Calculated properties

r2SCAN+D4 gives (CNCl)(CCl4) [P3m1] a ρ of 1.65 g/cm3 and an E<sub>hull</sub> (compound itself excluded from the hull) of 199 meV atom⁻¹.
PBE gives tetragonal Pt<sub>2</sub>MnGa a ρ of 14.21 g/cm3, an E<sub>hull</sub> (compound itself excluded from the hull) of 54 meV atom⁻¹, an atomisation energy per atom of 4.89 eV/atom and a total density of states (TDOS) at E<sub>F</sub> of 0.28 per eV per atom.
PBE gives NiBeP [Pnma] a ρ of 4.72 g/cm3, an E<sub>hull</sub> (compound itself excluded from the hull) of 78 meV atom⁻¹, an atomisation energy per atom of 4.34 eV/atom and a total density of states (TDOS) at E<sub>F</sub> of 0.44 per eV per atom.
r2SCAN predicts that Ca<sub>2</sub>MgFeSn<sub>2</sub> [P4/nmm, no. 129] has a ρ of 4.31 g/cm3, an E<sub>hull</sub> (compound itself excluded from the hull) of 118 meV atom⁻¹, an atomisation energy per atom of 3.30 eV/atom and a total density of states (TDOS) at E<sub>F</sub> of 0.08 per eV per atom.
r2SCAN+U+rVV10 predicts that Mn<sub>2</sub>Cl<sub>5</sub> [Cc, no. 9] has a ρ of 2.97 g/cm3 and an E<sub>hull</sub> (compound itself excluded from the hull) of 45 meV atom⁻¹.
PBE gives LuHfHO<sub>3</sub> [P2<sub>1</sub>, no. 4] a ρ of 9.40 g/cm3, an E<sub>hull</sub> (compound itself excluded from the hull) of 54 meV atom⁻¹ and an atomisation energy per atom of 6.49 eV/atom.
r2SCAN predicts that half-Heusler LiZnAs [F-43m] has a ρ of 4.75 g/cm3, an E<sub>hull</sub> (compound itself excluded from the hull) of -123 meV atom⁻¹ and an atomisation energy per atom of 2.60 eV/atom. Measurements on it find a density of 4.58 g/cm³ (zincblende).
r2SCAN gives Li<sub>3</sub>RhH<sub>4</sub> [Cmcm, no. 63] a ρ of 2.90 g/cm3, an E<sub>hull</sub> (compound itself excluded from the hull) of -15 meV atom⁻¹ and an atomisation energy per atom of 2.91 eV/atom.
r2SCAN predicts that CaMn7O12 [Im-3] has a ρ of 5.14 g/cm3, an E<sub>hull</sub> (compound itself excluded from the hull) of -10 meV atom⁻¹, an atomisation energy per atom of 5.17 eV/atom and a total density of states (TDOS) at E<sub>F</sub> of 0.13 per eV per atom.
r2SCAN+rVV10 gives LaCBr [C2/m, no. 12] a ρ of 5.07 g/cm3, an E<sub>hull</sub> (compound itself excluded from the hull) of 24 meV atom⁻¹, an atomisation energy per atom of 5.79 eV/atom and a total density of states (TDOS) at E<sub>F</sub> of 0.38 per eV per atom.
PBE predicts that RbSbBrF<sub>3</sub> [P-1, no. 2] has a ρ of 3.87 g/cm3, an E<sub>hull</sub> (compound itself excluded from the hull) of -5 meV atom⁻¹ and an atomisation energy per atom of 3.57 eV/atom. In experiments on it, the density is 4.23 g/cm³ (triclinic, single crystal, measured density).
r2SCAN predicts that Cs2SnGe3O9 [P63/m] has a ρ of 5.09 g/cm3, an E<sub>hull</sub> (compound itself excluded from the hull) of -40 meV atom⁻¹ and an atomisation energy per atom of 4.72 eV/atom.
r2SCAN+D4 gives LiPt<sub>2</sub>O<sub>3</sub>(OH)<sub>3</sub> [Cm, no. 8] a ρ of 7.50 g/cm3.
r2SCAN+U gives NaMnF<sub>4</sub> [P2<sub>1</sub>/c, no. 14] a ρ of 3.32 g/cm3 and an E<sub>hull</sub> (compound itself excluded from the hull) of -27 meV atom⁻¹.
r2SCAN predicts that AcMnSi [I4<sub>1</sub>md, no. 109] has a ρ of 6.77 g/cm3, an E<sub>hull</sub> (compound itself excluded from the hull) of 26 meV atom⁻¹ and an atomisation energy per atom of 4.31 eV/atom.
r2SCAN+D4 predicts that C6HO6N3Br2 [C2] has a ρ of 2.45 g/cm3 and an E<sub>hull</sub> (compound itself excluded from the hull) of 746 meV atom⁻¹.